First-principles data

compound, space group, system, method, remark, result
AuMgBa, P-62m, -, r2SCAN, -, length of lattice vector a 8.311 angstrom; unit-cell parameter c 4.437 angstrom; D_calc 6.731 g/cm3; mean distance to the closest neighbouring atom 3.128 angstrom; minimum first-shell distance around Mg 2.869 angstrom; maximum distance from Mg to its first-shell neighbors 3.349 angstrom
CaAuAs, P-62m, -, WC, doubtful: it includes the strain energy of another functional's geometry, energy relative to the P-6m2 phase -38.87 meV/atom
Ca3ScNSb2, Immm, +0.5% uniaxial strain along [010], HSE06, -, computed minimum direct energy gap 0.769 eV; E_strained − E_unstrained 0.049 meV/atom; applied uniaxial stress (σ > 0 for tension) 0.632 GPa
GeCl2F3I, Cmce, -, LDA, -, computed minimum direct energy gap 1.976 eV
ReNbTaZrS8, Cm, -, r2SCAN+D3(BJ), -, D_calc 5.734 g/cm3; mean distance to the closest neighbouring atom 2.447 angstrom; length of lattice vector a 25.19 angstrom; b lattice parameter 3.314 angstrom; unit-cell parameter c 5.750 angstrom; lattice angle β of the conventional cell 102.9 degrees
Au2LuYBa2Te6, C2/m, -, HISS+SOC, -, computed E_gap 1.09 eV
MgBa5, Cmmm, -, HISS, -, computed E_gap 0.00 eV
NiCr4InSe8, F-43m, +2.25% uniaxial strain along [001], r2SCAN, -, spin polarization near the Fermi level -58.62 %; largest atomic spin magnetic moment 3.077 μ_B; applied uniaxial stress (σ > 0 for tension) 1.057 GPa
Cu3Pd5, P4/mmm, -, HSEsol, -, volume per atom 13.4 Å^3/atom
ZrTa4Te10, R3m, -, r2SCAN+rVV10, -, formation energy from the elements -0.49 eV/atom
W5Mo4, P-3m1, -, r2SCAN, -, C33 482.2 GPa; C44 156.4 GPa; Poisson's ratio νH in the Hill approximation 0.290; longitudinal wave speed cL in a polycrystal 5.692 km/s; polycrystalline transverse sound velocity 3.096 km/s; Debye temperature from elastic constants 410.0 K
BaSrTi2O6, Pmm2, -, PBEsol, -, frequency of the lowest Γ-point optical mode (negative values denote imaginary frequencies) 22.94 cm^-1